First-principles data

Within PET-OMat-S (machine-learned potential), HfTi4C2N3 [Imm2, #44] is found to have an atomic volume of 10.3 Å³ per atom.
ZrTiN [Cmmm, #65] (-1% uniaxial strain along [010]) was studied in DFT-PBE, where its longest N bond length in the first coordination shell equals 2.240 Å and its mean ε_trans equals 0.240 %.